Simulation summary

Task: estimate the DFT (r2SCAN) result for ZrAlTe (P4/nmm, #129).
Answer: density 6.06 g/cm³, energy above competing phases 153 meV/atom, cohesive energy 4.53 eV/atom and states at Fermi level 0.44 per eV per atom

Q: What does DFT (r2SCAN) give for Al7TiB4 (P-3m1, #164)?
A: The density is 3.08 g/cm³, the energy above competing phases is 80 meV/atom, the cohesive energy is 4.76 eV/atom and the states at Fermi level is 0.27 per eV per atom.

Q: What does DFT (r2SCAN) give for SnRh2Th3Sb2 (P3m1, #156)?
A: The density is 9.57 g/cm³, the energy above competing phases is 24 meV/atom and the cohesive energy is 5.69 eV/atom.

Task: estimate the DFT (r2SCAN) result for NbScB4 (Cmcm, #63).
Answer: density 5.30 g/cm³, energy above competing phases -41 meV/atom, cohesive energy 6.84 eV/atom and states at Fermi level 0.07 per eV per atom

Task: estimate the r2SCAN+rVV10 result for BiAgMg (F-43m, #216).
Answer: density 7.73 g/cm³, energy above competing phases 43 meV/atom, cohesive energy 2.64 eV/atom and states at Fermi level 0.17 per eV per atom

Task: estimate the DFT (r2SCAN) result for GaMn3N (Pm-3m, #221).
Answer: density 6.48 g/cm³, energy above competing phases -17 meV/atom, cohesive energy 3.87 eV/atom and states at Fermi level 0.52 per eV per atom

Q: What does DFT (PBEsol) give for β-PdH?
A: The density is 10.57 g/cm³ and the states at Fermi level is 0.23 per eV per atom.

Task: estimate the DFT (r2SCAN) result for Ru2YbAs2 (I4/mmm, #139).
Answer: density 9.89 g/cm³, cohesive energy 4.83 eV/atom and states at Fermi level 0.449 per eV per atom

Q: What does r2SCAN+rVV10 give for BaSbF (P4/nmm, #129)?
A: The density is 5.42 g/cm³, the energy above competing phases is 81 meV/atom, the cohesive energy is 4.45 eV/atom and the states at Fermi level is 0.19 per eV per atom.

Task: estimate the r2SCAN+D4 result for AlO2H (P63mc, #186).
Answer: density 3.20 g/cm³ and energy above competing phases 26 meV/atom
Experiment gives AlO2H (diaspore, α, Pnma) a density of 3400 kg/m³ (298 K).

Task: estimate the r2SCAN+rVV10 result for CuYTe2 (P63mc, #186).
Answer: density 6.09 g/cm³, energy above competing phases 35 meV/atom and cohesive energy 4.41 eV/atom

Task: estimate the DFT (r2SCAN) result for TcRe4 (P63/mmc, #194).
Answer: density 19.14 g/cm³, cohesive energy 7.27 eV/atom and states at Fermi level 0.783 per eV per atom

Q: What does DFT (r2SCAN) give for In7HoK (P4/mmm, #123)?
A: The density is 6.66 g/cm³, the energy above competing phases is 64 meV/atom and the states at Fermi level is 0.37 per eV per atom.

Q: What does DFT (r2SCAN) give for BaGeP2 (I-42d)?
A: The density is 4.34 g/cm³, the energy above competing phases is 59 meV/atom and the cohesive energy is 3.88 eV/atom.

Task: estimate the DFT (r2SCAN) result for LuTlSi2O7 (C2, #5).
Answer: density 6.50 g/cm³, energy above competing phases 11 meV/atom and cohesive energy 5.97 eV/atom

Task: estimate the r2SCAN+rVV10 result for TiZnK2Se4 (I-4, #82).
Answer: density 3.61 g/cm³, energy above competing phases 72 meV/atom and cohesive energy 3.63 eV/atom